{"formula": "LiIrF4", "sg": "I-42m", "xc": "r²SCAN+U", "volumetric mass density [g cm⁻³]": 6.70, "E_compound − E_competing phases [meV per atom]": 63}